Simulation summary

silicon(IV) sulfide (SiS2) (space group No. 154) was studied in DFT-PBEsol, where its theoretical smallest direct gap equals 2.439 eV.

β-trigermanium tetranitride (space group No. 176) (P = 15 GPa) was studied in DFT-HSE06, where its theoretical smallest direct gap equals 4.555 eV.

Na2CdSnTe4 (space group I-4) was studied in HISS+SOC, where its theoretical smallest direct gap equals 2.075 eV and its hole mass (harmonic mean over directions) equals 0.408 m_e.

Within HSE12s, PbRhZrLi (space group No. 216) (keeping the LiZrRhSn lattice) is found to have a theoretical smallest direct gap of 2.295 eV.

Within DFT-HSE06, CdInAlSe3Te (space group P1) is found to have a theoretical smallest direct gap of 2.129 eV.

Within r2SCAN50+SOC, GaAlMg3Se6 (space group No. 160) is found to have a theoretical smallest direct gap of 2.320 eV.

Within DSH, CuAuK2Te2 (space group No. 12) is found to have a theoretical smallest direct gap of 2.969 eV.

Within r2SCAN+rVV10+SOC, Pt2Hf3SSe9 (space group No. 156) is found to have a theoretical smallest direct gap of 1.160 eV.